Within PBEsol, a RuAl<sub>2</sub>(001) slab in I4/mmm, no. 139 (16.8 Å thin film) is found to have a surface energy of 1.79 J/m2. Within optB88-vdW, a Fe<sub>2</sub>Ni<sub>7</sub>(0001) slab in P-31m, no. 162 (6.0 Å thin film) (remark: doubtful: it includes the strain energy of another functional's geometry) is found to have a surface energy of 2.34 J/m2. Within SevenNet-0 (machine-learned potential), the (010) surface of HfSnGe2O8 in Cmmm (9.9 Å film) is found to have a surface energy of 1.09 J/m2. Within HSE03, the (100) surface of K3InBr4 in I4/mmm (16.3 Å film) (remark: doubtful: it includes the strain energy of another functional's geometry) is found to have a surface energy of 0.09 J/m2. a Ba<sub>2</sub>CaCu<sub>2</sub>ZnO<sub>6</sub>(101) slab in P4/mmm, no. 123 (11.0 Å thin film) was studied in r2SCAN, where its surface energy equals 0.78 J/m2. Within LDA, an AgCu<sub>2</sub>GaS<sub>4</sub>(010) slab in Pmn2<sub>1</sub>, no. 31 (12.7 Å thin film) (remark: doubtful: it includes the strain energy of another functional's geometry) is found to have a surface energy of 0.67 J/m2. an ordered NiGe<sub>0.25</sub>Si<sub>0.75</sub>(100) slab in Pmn2<sub>1</sub>, no. 31 (8.3 Å thin film) was studied in LDA (remark: doubtful: it includes the strain energy of another functional's geometry), where its surface energy equals 2.13 J/m2. Within MACE-MPA-0 (machine-learned potential), an AlSiP<sub>3</sub>(100) slab in Pnma, no. 62 (8.8 Å thin film) (remark: doubtful: the cells may differ in a second way, such as a distortion that only some of them made, so their differences needn't come from the stated change) is found to have a surface energy of 0.51 J/m2.